Simulation summary

trigonal CsKZn2As2 [P-3m1] by PET-OMat-S (machine-learned potential) -> cell volume per atom 29.7 A^3/atom
hexagonal MnCoGe [P-62m] by PET-OMat-S (machine-learned potential) -> cell volume per atom 13.0 A^3/atom